Computed values

formula, symmetry, system, functional, remark, result
clean Ge(001)-(2×1) surface, -, "reaction BH3(g) → BH2* + H* (dissociative adsorption; BH2 goes to the Ge atom and H to the Sn atom) at neighbouring atoms of two dimers in one row (bare Ge and bare Sn), in-plane supercell area 2.56 nm²", transition-state theory on RPBE//r²SCAN+rVV10, r2SCAN+rVV10 missed its lab check on barriers, log10 of the gas-surface reaction rate in s⁻¹ per free site at a reactant gas pressure of 1 Torr and 300 °C 2.0; log10 of the gas-surface reaction rate in s⁻¹ per free site at a reactant gas pressure of 1 Torr and 400 °C 2.1; log10 of the gas-surface reaction rate in s⁻¹ per free site at a reactant gas pressure of 1 Torr and 500 °C 2.2; log10(k/s⁻¹) from the adsorbed state at 300 °C 5.8; log10(k/s⁻¹) from the adsorbed state at 400 °C 6.9; log10(k/s⁻¹) from the adsorbed state at 500 °C 7.7
TaN, P-6m2, "Ir dissolved, element-rich limits at μi = μi(pure element) or where a vacancy formation energy reaches zero, other compounds neglected", optB86b-vdW on r²SCAN geometries, not checked against measurements, "Ta-rich equilibrium activation enthalpy of interstitial diffusion, with its most stable site as the zero of energy 9.43 eV; N-rich equilibrium activation enthalpy of interstitial diffusion, with its most stable site as the zero of energy 12.10 eV"